1. rocksalt tin selenide, Co substituting for Sn (CoSn), 6.25% Co: GGA-PBEsol (remark: doubtful: the moment doesn't fit the electron count, so bands are partly filled on this k-mesh) total spin moment ms of the cell 2.737 Bohr magnetons, largest atomic spin magnetic moment 1.932 Bohr magnetons
2. Fe4SiGe3 in Im-3m: LDA (remark: doubtful: it includes the strain energy of another functional's geometry) mixing energy relative to FeSi and FeGe in the Pm-3m structure 26.89 meV per atom
3. WNbSi2C4 (11-20) surface in #156, 7.8 Å film: HSE06 (remark: doubtful: it includes the strain energy of another functional's geometry) γ_surf 1.90 J/m2
4. CaPd2Zn2 in I4/mmm: rMS-RPBEl DOS near EF (about ±0.4 eV) 0.326 states/eV per atom
5. TiMg7H16 in #225, neutral antisite Ti on the Mg sublattice (TiMg) (site 2 of 2), 24-atom cell: r²SCAN (remark: doubtful) spin polarisation near the Fermi level -26.73 %
6. Y2IrNi3As4 in P-4m2, Si substituting for As (site 1 of 3), 1 in 16: r²SCAN a 4.134 angstrom, lattice constant c 9.509 angstrom, doped-site bond distance d_avg, averaged over the 4 nearest neighbours 2.315 angstrom, relative change in mean atomic volume -0.699 %
7. ZnAgNi2F8 in #65, neutral F vacancy defect (VF) (next to 1 Ag, 1 F and 2 Ni), 24-atom cell: r²SCAN (remark: not the ground state) DOS near EF (about ±0.4 eV) 0.202 states/eV per atom, spin polarisation near the Fermi level -10.11 %, total spin moment ms of the cell 7.613 Bohr magnetons, largest atomic spin magnetic moment 1.752 Bohr magnetons
8. SnIn2Se (110) surface in #122, 6.7 Å film: WC valence band maximum below the vacuum level 4.33 eV
9. GaAlMg5Ca in #15: LDA (remark: doubtful: it includes the strain energy of another functional's geometry) mixing energy relative to CaMg5Ga2 and CaMg5Al2 in the Immm structure 5.037 meV per atom
10. SrNbO3 in R-3c, (11-20) surface, 8.5 Å film: r²SCAN γ_surf 1.45 J/m2
11. W3Ta5 in #123, neutral antisite W on the Ta sublattice (WTa) (site 2 of 3), 32-atom cell, Ta-rich: AM05 (remark: doubtful: it includes the strain energy of another functional's geometry) energy of formation 0.15 eV
12. Al4Cu4La3 in #121, Au substituting for Cu (AuCu), 1 in 12: HSE06 substitution energy -1.05 eV
13. Cu4As (110) surface in #87, 12.3 Å film: HSEsol calculated bandgap energy 0.00 eV
14. ZnRhCa in #12, Ag substituting for Zn (AgZn), 1 in 12: r2SCAN+D3(BJ) (remark: doubtful: it includes the strain energy of another functional's geometry) substitution energy 0.52 eV
15. Y2Ni3InGe4 in P-4m2: GGA-PBEsol V/N 16.8 Å^3/atom
16. In3Pt2La3 in #189, Gd substituting for La (GdLa), 1 in 9: r²SCAN DOS near EF (about ±0.4 eV) 0.577 states/eV per atom, spin polarisation near the Fermi level -0.72 %, total spin moment ms of the cell 7.219 Bohr magnetons, largest atomic spin magnetic moment 6.843 Bohr magnetons
17. V2TiN (100) surface in #129, 4.5 Å film: PET-MAD-S 1.6 (machine-learned potential) γ_surf 3.01 J/m2
18. Al5Mo in #15: GGA-PBEsol DOS near EF (about ±0.4 eV) 0.262 states/eV per atom
19. Pt2Ta (001) surface in #62, 4.3 Å film: GGA-PBEsol DOS near EF (about ±0.2 eV) 0.600 states/eV per atom
20. Ni5CoFe2 in #55: r2SCAN+rVV10 DOS near EF (about ±0.4 eV) 0.535 states/eV per atom, spin polarisation near the Fermi level -49.36 %, largest atomic spin magnetic moment 3.134 Bohr magnetons
21. Mo2PtPd6 in C2/m, (001) surface, 11.6 Å film: r²SCAN average distance from each atom to its closest neighbor 2.613 angstrom, film thickness measured between the outermost atomic centers 10.07 angstrom, shortest nearest-neighbor distance 2.541 angstrom
22. TaTiHf2N in #123, Zr substituting for Hf (ZrHf), 1 in 12: r²SCAN substitution energy 0.04 eV
23. CoCu2Al4 in C2/m, (110) surface, 7.9 Å film: LDA electron work function 4.42 eV
24. MgYRh in Pnma: r²SCAN DOS near EF (about ±0.4 eV) 0.502 states/eV per atom